DFT results

When site-exchange disorder in CaSi2 (space group No. 166) (long-range atomic order 0.75, ordered limit 1, random limit 0) is calculated with r2SCAN on PBEsol geometries (remark: the lattice partly rebuilt itself on relaxing), the approximate Ca share of the projected DOS at the Fermi level is 42 % and the approximate Si share of the projected DOS at the Fermi level is 58 %.